formula  symmetry  case  functional  remark  result
beta-Si3N4  -  interstitial H, total magnetization (μB): 1 for q = 0, 0 for q = -1, metastable minimum for q = 0  DD-r²SCAN  one charge is never the lowest (negative U)  mass-weighted displacement ΔQ between charge states 0 and -1 1.66 amu^½ Å; maximum atomic displacement between charge states 0 and -1 0.30 angstrom
monoclinic HfO2  P21/c  interstitial Ti, net spin 1 μB at charge +3 and 0 μB at charge +2  r2SCAN  the spin is unsure  mass-weighted displacement ΔQ between charge states +3 and +2 2.93 amu^½ Å; maximum atomic displacement between charge states +3 and +2 0.22 angstrom
an O vacancy near the interface of Al2O3 on Ge(001)  -  3.4 Å into the amorphous Al2O3 from interface 2, the lower (001) face of Ge against Al2O3, at a site bonded to 3 Al  HSE06  one site in one model; one charge is only metastable; a nearby site is lower; a lower state of another sort isn't counted; includes a wider rearrangement of the stack; not converged with the cell's size; this method missed its lab check; includes rebonding  mass-weighted displacement ΔQ between charge states +1 and 0 6.8 amu^½ Å
diamond cubic Si  Fd-3m  Se on Si's site next to Se on Si's site, net spin 0 μB at charge +2 and 1 μB at charge +1  DD-r²SCAN  -  mass-weighted displacement ΔQ between charge states +2 and +1 0.64 amu^½ Å; maximum atomic displacement between charge states +2 and +1 0.03 angstrom
wurtzite GaN  P63mc  Sc on Ga's site next to a vacancy of N, net spin 1 μB at charge 0 and 2 μB at charge -1  HSE06  the spin is unsure  mass-weighted displacement ΔQ between charge states 0 and -1 2.17 amu^½ Å; maximum atomic displacement between charge states 0 and -1 0.12 angstrom
Ge  -  interstitial C, net spin moment: 1 μB for charge +1, 0 μB for charge 0  r2SCAN  the spin is unsure  mass-weighted displacement ΔQ between charge states +1 and 0 2.45 amu^½ Å; maximum atomic displacement between charge states +1 and 0 0.39 angstrom
β-Ga2O3  C2/m  Ag on Ga's site, on the Ga site with 6 O neighbours at a mean 2.00 Å, net spin 0 μB at charge +2 and 1 μB at charge +1  r2SCAN  one charge would lose its carrier to a band  mass-weighted displacement ΔQ between charge states +2 and +1 1.62 amu^½ Å; maximum atomic displacement between charge states +2 and +1 0.17 angstrom
Ga1 In1 O4 Zn1  P2/m  O-site vacancy, cation-ordered model, O sublattice site surrounded by 3 In + 1 Zn at 2.12 Å on average, spin moment 1 μB at charge +1 and 0 μB at charge 0, higher-energy local minimum at charge 0  HISS  one charge is never the lowest (negative U)  mass-weighted displacement ΔQ between charge states +1 and 0 6.01 amu^½ Å; maximum atomic displacement between charge states +1 and 0 0.61 angstrom
Al1 N1  -  Ru substituting for Al, net spin moment: 1 μB for charge 0, 2 μB for charge -1  DD-r²SCAN  the spin is unsure  mass-weighted displacement ΔQ between charge states 0 and -1 0.95 amu^½ Å; maximum atomic displacement between charge states 0 and -1 0.13 angstrom
4H-SiC  -  C-site vacancy, C(k) site, total magnetization 0 μ_B (q = +2) and 1 μ_B (q = +1)  r2SCAN  -  mass-weighted displacement ΔQ between charge states +2 and +1 1.55 amu^½ Å; maximum atomic displacement between charge states +2 and +1 0.16 angstrom
baddeleyite (ZrO2)  -  interstitial H, total magnetization (μB): 1 for q = 0, 0 for q = -1, metastable minimum for q = 0  DD-r²SCAN  one charge is never the lowest (negative U)  mass-weighted displacement ΔQ between charge states 0 and -1 2.89 amu^½ Å; maximum atomic displacement between charge states 0 and -1 0.57 angstrom
alpha-Al2O3  R-3c  interstitial Au, net spin 0 μB at charge +1 and 1 μB at charge 0, in a metastable form at charge +1  HISS  one charge is never the lowest (negative U)  mass-weighted displacement ΔQ between charge states +1 and 0 3.69 amu^½ Å; maximum atomic displacement between charge states +1 and 0 0.22 angstrom
alpha-quartz SiO2  P3221  S substituting for O adjacent to an O-site vacancy, total magnetization (μB): 1 for q = -1, 0 for q = -2, metastable minimum for q = -1  r2SCAN  the same atoms are lower as another defect; it has rearranged away from the named sites  mass-weighted displacement ΔQ between charge states -1 and -2 9.95 amu^½ Å; maximum atomic displacement between charge states -1 and -2 0.93 angstrom
zinc-blende Si0.5Ge0.5  -  interstitial B, atomically ordered alloy, net magnetization 1 μB/cell (q = 0), 0 μB/cell (q = -1), metastable structure at q = 0  r2SCAN  one charge is never the lowest (negative U)  mass-weighted displacement ΔQ between charge states 0 and -1 4.43 amu^½ Å; maximum atomic displacement between charge states 0 and -1 0.46 angstrom
ordered Hf0.5Zr0.5O2  Pc  W substituting for Hf, net spin moment: 0 μB for charge +2, 1 μB for charge +1  DD-r²SCAN  -  mass-weighted displacement ΔQ between charge states +2 and +1 1.90 amu^½ Å; maximum atomic displacement between charge states +2 and +1 0.14 angstrom
In1 P1  -  P-site vacancy, net spin moment: 1 μB for charge +2, 0 μB for charge +1  r2SCAN  one charge is never the lowest (negative U); one charge would lose its carrier to a band  mass-weighted displacement ΔQ between charge states +2 and +1 10.52 amu^½ Å; maximum atomic displacement between charge states +2 and +1 0.64 angstrom